r²SCAN predicts that the (211) surface of Sr5Bi2O2 (P4/mmm) has a surface energy of 0.68 J m⁻². r²SCAN gives CuAgZn₂(110) surface (No. 225) a surface energy of 1.10 J m⁻². r²SCAN gives hexagonal pentatitanium trisilicide(0001) surface a surface energy of 2.15 J m⁻². r²SCAN gives Rh₆Sn₃B₂Bi₂(112̄0) surface (No. 189) a surface energy of 1.04 J m⁻². r2SCAN+rVV10 gives A15 Zr₃Au(110) surface a surface energy of 2.23 J m⁻². r²SCAN predicts that PtAg₈(411) surface (No. 139) has a surface energy of 1.09 J m⁻². r2SCAN+rVV10 gives calcium-ferrite-type CaGa₂O₄(011) surface (No. 62) a surface energy of 1.76 J m⁻². r2SCAN+rVV10 predicts that the (100) surface of orthorhombic ZnSiN2 (Pna21) has a surface energy of 2.38 J m⁻². r²SCAN gives ZnTi₄N₃(001) surface (No. 63) a surface energy of 1.64 J m⁻². r²SCAN predicts that BiSc₂O₂(101) surface (No. 139) has a surface energy of 0.82 J m⁻². r²SCAN predicts that Sm₃Au₃Bi₄(332) surface (No. 220) has a surface energy of 0.84 J m⁻². r²SCAN gives the (110) face of ThSe (thorium monoselenide) (No. 129) a surface energy of 0.77 J m⁻². r²SCAN gives the (105) surface of α-ThSi2-type LaGe2 (I41/amd) a surface energy of 0.60 J m⁻². GGA-PBEsol predicts that HoAu₃Al₇(112̄3) surface (No. 167) has a surface energy of 1.39 J m⁻². r2SCAN+rVV10 predicts that Na₆GaGe₂(710) surface (No. 12) (remark: perhaps lowered by a distortion) has a surface energy of 0.25 J m⁻². r²SCAN predicts that PdCd₆(100) surface (No. 63) has a surface energy of 0.75 J m⁻². r²SCAN predicts that CdSnGeAsP(011) surface (No. 1) has a surface energy of 0.69 J m⁻². r²SCAN predicts that AcHf₂N₃(011̄2) surface (No. 164) has a surface energy of 1.20 J m⁻². r²SCAN gives HfSnO₄(111) surface (No. 13) a surface energy of 1.47 J m⁻². r²SCAN predicts that Sc₂InN(0001) surface (No. 194) has a surface energy of 1.61 J m⁻². r2SCAN+rVV10 gives the (010) surface of Ag2CrO4 (Pnma) (no spin) a surface energy of 0.57 J m⁻². r2SCAN+rVV10 gives KAlSb₄(103) surface (No. 62) (remark: perhaps lowered by a distortion) a surface energy of 0.56 J m⁻². r²SCAN predicts that the (010) surface of Dy2MgTiO6 (P21/c) has a surface energy of 1.45 J m⁻². r2SCAN+rVV10 gives the (11-2) surface of LaSeS (P21/c) a surface energy of 0.76 J m⁻². r²SCAN predicts that CrFeAs₂(110) surface (No. 58) has a surface energy of 1.03 J m⁻². r²SCAN gives the (20-21) surface of ZnSnN2 (P3m1) a surface energy of 1.32 J m⁻². r²SCAN predicts that Re₂C(0001) surface (No. 194) has a surface energy of 3.69 J m⁻². r2SCAN+rVV10 predicts that the (111) face of Hf₃N₄ (hafnium(IV) nitride) (No. 62) has a surface energy of 2.30 J m⁻². r2SCAN+rVV10 predicts that BaMgTe₂(101) surface (No. 62) (remark: perhaps lowered by a distortion) has a surface energy of 0.51 J m⁻². r²SCAN predicts that TiVW₂(015) surface (No. 71) has a surface energy of 2.97 J m⁻². r2SCAN+rVV10 predicts that Tm₃NiRhIn₄(112̄0) surface (No. 174) (no spin) has a surface energy of 1.57 J m⁻². r2SCAN+rVV10 gives ordered CaTe₀.₂₅S₀.₇₅(112̄3) surface (No. 160) a surface energy of 0.60 J m⁻².